Computed values

Calculations on cleavage fracture along a (111) sheet of H_i defects in Rh (rhodium) in Fm-3m (31.98 H atoms/nm² (2 per primitive in-plane cell), charge-neutral supercell, cleaved between atomic layers 2.19 Å apart) with RPBE on rescaled r2SCAN geometries (remark: the guests' form in the crystal is probably only metastable) yield a relaxed ΔW_sep per H atom (bulk-to-surface E_seg, negative if embrittling) of -0.69 eV and a relative change in relaxed cleavage energy compared with the pristine crystal of -94.0 %.